amorphous In-Ga-Zn-O (In:Ga:Zn = 1:1:2), O atom (bonded to 1 In, 1 Ga and 1 Zn; 3.68 Å from the defect) at interstitial H (charge +1; as a hydroxyl; nearest metals Zn at 2.2 Å, Zn at 2.4 Å, Zn at 2.5 Å, Ga at 2.5 Å and In at 2.7 Å)
functional: DFT (r2SCAN)
remark: not checked against measurements; a learned potential made the glass; without the cell's charged background, about 0.2 eV higher per unit of positive charge; with the core hole its sign may differ
O 1s XPS binding energy shift (initial-state approximation) referenced to the mean of all O sites in the defect-free film: -0.17 eV
ΔE_B(O 1s, initial state) with respect to the same site in the defect-free cell: 0.13 eV

melt-quenched amorphous InGaZnO₄ (quench rate 270 K/ps), O atom (bonded to 3 In and 1 Zn; 3.22 Å from the defect) at an O vacancy (charge 0; the missing O was bonded to 1 In, 1 Ga and 2 Zn; nearest metals Ga at 1.5 Å, Zn at 1.8 Å, In at 2.3 Å, Zn at 2.6 Å and Ga at 3.4 Å)
functional: DFT (r2SCAN)
remark: not checked against measurements; a learned potential made the glass; the structure isn't a minimum in HSE06; includes a lasting rearrangement of the glass; with the core hole its sign may differ
O 1s XPS binding energy shift (initial-state approximation) referenced to the mean of all O sites in the defect-free film: -0.32 eV
ΔE_B(O 1s, initial state) with respect to the same site in the defect-free cell: 0.06 eV

amorphous In-Ga-Zn-O (In:Ga:Zn = 3:1:2), O atom (bonded to 1 Ga and 2 Zn; to 2 Ga and 1 Zn without the defect; 2.90 Å from the defect) at an O vacancy holding one H (charge +1; as H on metal; the missing O was bonded to 1 In, 1 Ga and 2 Zn; nearest metals Ga at 1.7 Å, In at 2.2 Å, Zn at 2.9 Å, Zn at 3.0 Å and Zn at 3.0 Å)
functional: DFT (r2SCAN)
remark: not checked against measurements; a learned potential made the glass; includes a lasting rearrangement of the glass; without the cell's charged background, about 0.2 eV higher per unit of positive charge; with the core hole its sign may differ
O 1s XPS binding energy shift (initial-state approximation) referenced to the mean of all O sites in the defect-free film: -0.01 eV
ΔE_B(O 1s, initial state) with respect to the same site in the defect-free cell: -0.05 eV

amorphous In-Ga-Zn-O (In:Ga:Zn = 2:3:1), O atom (bonded to 1 In and 2 Ga; 2.65 Å from the defect) at an O vacancy holding one H (charge +1; as H on metal; the missing O was bonded to 1 In, 2 Ga and 1 Zn; nearest metals Ga at 2.0 Å, Ga at 2.2 Å, Zn at 2.2 Å, In at 2.6 Å and Ga at 2.9 Å)
functional: DFT (r2SCAN)
remark: not checked against measurements; a learned potential made the glass; includes a lasting rearrangement of the glass; without the cell's charged background, about 0.2 eV higher per unit of positive charge; with the core hole its sign may differ
O 1s XPS binding energy shift (initial-state approximation) referenced to the mean of all O sites in the defect-free film: 0.23 eV
ΔE_B(O 1s, initial state) with respect to the same site in the defect-free cell: -0.02 eV

a-InGaO (In:Ga = 2:1), O atom (bonded to 2 In and 1 Ga; 3.54 Å from the defect) at an O vacancy (charge 0; the missing O was bonded to 1 In and 2 Ga; nearest metals Ga at 2.0 Å, In at 2.1 Å, Ga at 2.3 Å, In at 2.4 Å and In at 3.2 Å)
functional: DFT (r2SCAN)
remark: not checked against measurements; a learned potential made the glass; with the core hole its sign may differ
O 1s XPS binding energy shift (initial-state approximation) referenced to the mean of all O sites in the defect-free film: -0.11 eV
ΔE_B(O 1s, initial state) with respect to the same site in the defect-free cell: -0.18 eV

amorphous In-Ga-Zn-O (In:Ga:Zn = 1:3:6), O atom (bonded to 1 Ga and 2 Zn; 3.41 Å from the defect) at interstitial H (charge -1; as H on metal; nearest metals Zn at 1.6 Å, Zn at 1.6 Å, In at 2.7 Å, Zn at 3.1 Å and Zn at 3.2 Å)
functional: DFT (r2SCAN)
remark: not checked against measurements; a learned potential made the glass; usually not the lowest form at this charge; includes a lasting rearrangement of the glass; without the cell's charged background, about 0.2 eV higher per unit of positive charge; with the core hole its sign may differ
O 1s XPS binding energy shift (initial-state approximation) referenced to the mean of all O sites in the defect-free film: -0.32 eV
ΔE_B(O 1s, initial state) with respect to the same site in the defect-free cell: -0.07 eV

a-InGaO (In:Ga = 1:5), O atom (bonded to 3 Ga; 3.35 Å from the defect) at an O vacancy holding one H (charge +1; as H on metal; the missing O was bonded to 3 Ga; nearest metals Ga at 1.8 Å, Ga at 2.2 Å, Ga at 2.3 Å, Ga at 2.8 Å and Ga at 3.4 Å)
functional: DFT (r2SCAN)
remark: not checked against measurements; a learned potential made the glass; without the cell's charged background, about 0.2 eV higher per unit of positive charge; with the core hole its sign may differ
O 1s XPS binding energy shift (initial-state approximation) referenced to the mean of all O sites in the defect-free film: 0.01 eV
ΔE_B(O 1s, initial state) with respect to the same site in the defect-free cell: 0.00 eV

amorphous In-Zn oxide (In:Zn = 1:1), O atom (bonded to 3 In and 1 Zn; 2.63 Å from the defect) at an O vacancy (charge 0; the missing O was bonded to 4 In; nearest metals In at 1.9 Å, In at 2.1 Å, In at 2.2 Å, In at 2.4 Å and Zn at 3.5 Å)
functional: DFT (r2SCAN)
remark: not checked against measurements; a learned potential made the glass; it may ionize in a larger cell; with the core hole its sign may differ
O 1s XPS binding energy shift (initial-state approximation) referenced to the mean of all O sites in the defect-free film: 0.29 eV
ΔE_B(O 1s, initial state) with respect to the same site in the defect-free cell: 0.05 eV